TiRh2Al (Fm-3m), on the lattice of TiCo2Al by MACE-MPA-0 (machine-learned potential) -> shear modulus (Hill average) 106.3 GPa, Young's modulus (Hill average) 289.1 GPa, elastic constant C11 436.3 GPa, elastic constant C12 299.4 GPa, elastic constant C44 142.7 GPa, Poisson's ratio (Hill average) 0.360